{"formula": "hexagonal HfB2 (hafnium boride)", "sg": "P6/mmm", "case": "N_i diffusion, at the highest saddle for diffusion in three dimensions, N next to 2 B and 3 Hf", "xc": "r2SCAN meta-GGA", "shortest N-B distance [Å]": 1.55, "shortest N-Hf distance [Å]": 1.98, "distance of N from the nearest ideal B site [Å]": 1.62, "length of N's hop [Å]": 0.93}